{"compound": "thermal ALD of TiSi2 onto the (131) surface of C54 TiSi2 (a < b < c axis convention), Si/Ti-terminated, from Ti[N(CH3)2]4 and then SiH2I2", "system": "doses: 10 Pa for 2 s then 100 Pa for 10 s, with 5 s purges", "method": "a mean-field microkinetic model on r2SCAN+rVV10//rev-vdW-DF2 (worse than guessing on published processes)", "remark": "this model missed its lab check; the model has no sink for the precursor's carbon, so any that stays limits growth; saturation is unsure, as dense layers rebuild the surface; no growth of TiSi2, with solid C favoured; that may be false, as this functional puts deposition too far uphill", "net Si growth per cycle (200 °C) [atoms/nm²]": 0.00, "net Ti growth per cycle (200 °C) [atoms/nm²]": 0.00, "net Si growth per cycle (400 °C) [atoms/nm²]": 0.00, "net Ti growth per cycle (400 °C) [atoms/nm²]": 0.00}
{"compound": "thermal ALD of Ti5Si3 on Si/Ti-terminated Ti5Si3(0001) from TiCpCl3, then SiHCl3, then H2", "system": "doses: 10 Pa for 2 s then 100 Pa for 10 s then 100 Pa for 10 s, with 5 s purges", "method": "a mean-field microkinetic model on r2SCAN+rVV10//rev-vdW-DF2 (worse than guessing on published processes)", "remark": "this model missed its lab check; the model has no sink for the precursor's carbon, so any that stays limits growth; some by-products' volatility is assumed; no growth of Ti5Si3, with solid TiCl3 favoured; that may be false, as this functional puts deposition too far uphill", "net Si growth per cycle (100 °C) [atoms/nm²]": 0.00, "net Ti growth per cycle (100 °C) [atoms/nm²]": 0.00}